one-shot HSE06 on r²SCAN+rVV10 orbitals and geometries run on Pca2_1 ZrO₂ (010) slab in vacuum (8 cation layers), polar axis [001], no adsorbates (remark: not checked against measurements; the k-mesh can miss a band edge) finished: E_vac − E_CBM(bulk) averaged over both faces = 2.74 eV
one-shot HSE06 on r²SCAN+rVV10 orbitals and geometries run on Pca2_1 HfO₂ (001) slab in vacuum (6 cation layers), polar c axis, 26 Å² surface cell with 3 H₂O adsorbed per face and 1 H⁺ moved from the P+ face to the P− face (remark: not checked against measurements; some molecules are loosely bound and turn easily; sensitive to the arrangement of H; the k-mesh can miss a band edge) finished: χ (bulk CBM, P⁺ surface) = 0.88 eV, electron affinity χ of the negatively poled surface, referenced to the bulk conduction band minimum = -0.24 eV
r²SCAN+rVV10 run on Pca2_1 Hf₀.₅Zr₀.₅O₂ (110) slab in vacuum (8 cation layers), 2 H₂O adsorbed for every 37 Å² of each face, alternately stacked Hf and Zr planes, polar direction parallel to c (remark: not checked against measurements; sensitive to the arrangement of H; the k-mesh can miss a band edge) finished: χ (from bulk CBM, face with higher E_vac) = 2.22 eV, electron affinity from the bulk CBM at the surface with the lower vacuum level = 2.10 eV